Simulation summary

formula; space group; method; result
Ir2Ti; Cmmm, orthorhombic; vdW-DF; density of states within about 0.2 eV of the Fermi level 0.658 states/eV per atom
Ca2LaTaN4; Pmn21; hybrid DFT (HSE06); "lattice constant a 7.672 Å; lattice constant b 6.740 Å; lattice constant c 5.438 Å"